Q: What does r2SCAN+rVV10 give for trigonal hafnium disulfide (0001) covered by hexagonal lead iodide (0001) [4H polytype]?
A: The W_sep is 0.184 J/m², the minimum distance across the interface d_min is 3.57 Å and the interfacial dipole energy is -0.0466 eV.

Task: estimate the DFT (r2SCAN) result for Zr2Ti2Cu2O (I4/mmm) (remark: the crystal is unstable).
Answer: −ΔE for reaction with Mg(s) 0.74 eV per Mg atom

Task: estimate the r2SCAN+rVV10 result for cubic potassium oxide (111) covered by hexagonal Ti2InN(0001).
Answer: minimum distance across the interface d_min 3.40 Å and interfacial dipole energy 2.69 eV

Q: What does r2SCAN+rVV10 with HSE06 band edges give for Ta(110) on Hf-ended SrHfO3(101) (orthorhombic perovskite structure)?
A: The n-type Schottky barrier height is 1.91 eV.

Task: estimate the r2SCAN+rVV10 result for 1L tin monoxide on a niobium diselenide electrode.
Answer: unrelaxed work of separation W_sep 0.264 J/m², interfacial separation d_int 3.44 Å, contact work function 5.79 eV and vacuum level (VL) shift due to the added sheet -0.602 eV

Task: estimate the r2SCAN+rVV10 with HSE06 band edges result for Fm-3m HfO2(110) on Fm-3m CaO(100).
Answer: valence band step from CaO to HfO2 0.0384 eV and conduction band step from CaO to HfO2 0.159 eV

Q: What does r2SCAN+rVV10 give for cubic Ca3SnO(110) covered by cubic calcium sulfide (100)?
A: The W_sep is 0.571 J/m², the minimum distance across the interface d_min is 2.70 Å and the interfacial dipole energy is -0.174 eV.

Q: What does a learned potential, on a structure that it relaxed and DFT didn't give for tetragonal Nb2Ru2Ir (I4/mmm, No. 139) (partner: Cu(001))?
A: The adhesion work with the copper (001) surface predicted by a machine-learned interatomic potential on its own optimized geometry, without DFT optimization is 3.96 J/m², the MLIP wetting ratio with Cu(001) (MLIP-relaxed structure, no DFT relaxation) is 1.04 and the ML-potential excess energy per unit area of the interface with Cu(001) (relaxed with the same potential only, not with DFT) is 0.84 J/m².